Calculated properties

crystal; symmetry; case; functional; remark; result
Sc2MoCr; P4mm; -; r2SCAN+SOC; -; "orbital moment μL of Mo for spins parallel to the c axis -0.004 μB; orbital magnetic moment of molybdenum with spins along the a axis -0.004 μB"
Y2IrPd; P4/mmm, no. 123; Mössbauer hyperfine parameters of 193Ir; r2SCAN; -; "QS(Ir) -0.62 mm/s; principal component of the electric field gradient at the iridium site -4.00 ×10²¹ V/m²; asymmetry parameter of the electric field gradient at Ir 0.00"
Ba2SrTeO6; R-3, no. 148; interstitial oxygen; r2SCAN with HSE06 band edges; -; classical NMP hole-capture barrier (initial charge state -2) 1.19 eV
Ca3VN3; Cmcm, no. 63; -; r2SCAN shifted to the HSE06 gap; -; index of refraction at 589 nm 2.90
Y5PtAg2; Pbam, no. 55; -; r2SCAN; -; "principal component of the electric field gradient at the platinum site 39.2 ×10²¹ V/m²; asymmetry parameter of the electric field gradient at Pt 0.16"
α-NaFeO2-type KBiS2(11-20)/orthorhombic Ag2SiO3(001); -; -; r2SCAN+rVV10 with HSE06 band edges; this method missed its lab check; CBO (KBiS2 relative to Ag2SiO3) -0.68 eV
Cu2ZnSnTe3Se; Cm, no. 8; -; r2SCAN+rVV10; -; "1D u_rms(Cu) at 298 K 0.131 Å; 1D u_rms(Zn) at 298 K 0.122 Å; 1D u_rms(Sn) at 298 K 0.105 Å; 1D u_rms(Te) at 298 K 0.106 Å; 1D u_rms(Se) at 298 K 0.106 Å"
Ba2P7Br; P21/m, no. 11; -; r2SCAN+rVV10 and r2SCAN; -; electron-polaron mass m_pol 0.99 m0